[r2SCAN] KHg3 (space group Pm-3m): crystallographic density D_x = 8.92 g cm⁻³, signed distance to the hull of all other phases (positive above) = 39 meV per atom, cohesive energy (E_coh) = 0.78 eV/atom, DOS at E_F = 0.39 per eV per atom
[r2SCAN] titanium vanadium germanide TiV2Ge2 (space group No. 127): crystallographic density D_x = 6.75 g cm⁻³, signed distance to the hull of all other phases (positive above) = 122 meV per atom, cohesive energy (E_coh) = 4.78 eV/atom, DOS at E_F = 0.40 per eV per atom
[r2SCAN] vanadium nickel hydride V3NiH8 (space group No. 221), nonmagnetic calculation: crystallographic density D_x = 5.02 g cm⁻³, cohesive energy (E_coh) = 3.23 eV/atom, DOS at E_F = 0.463 per eV per atom
[PBE] lithium magnesium rhodium arsenide Li5Mg2Rh2As3 (space group No. 156): crystallographic density D_x = 4.84 g cm⁻³, signed distance to the hull of all other phases (positive above) = 132 meV per atom, cohesive energy (E_coh) = 3.15 eV/atom, DOS at E_F = 0.29 per eV per atom
[r2SCAN] barium lead iron oxide BaPbFe2O5 (space group No. 74): crystallographic density D_x = 7.30 g cm⁻³, cohesive energy (E_coh) = 5.10 eV/atom
[r2SCAN] Co2IrPt2 intermetallic (space group No. 92): crystallographic density D_x = 17.21 g cm⁻³, signed distance to the hull of all other phases (positive above) = 88 meV per atom, cohesive energy (E_coh) = 5.61 eV/atom, DOS at E_F = 0.82 per eV per atom
[r2SCAN] A15 IrTi3: crystallographic density D_x = 8.91 g cm⁻³, cohesive energy (E_coh) = 5.91 eV/atom, DOS at E_F = 0.93 per eV per atom
[LDA] silver platinum chloride Ag2PtCl6 (space group No. 162): crystallographic density D_x = 5.62 g cm⁻³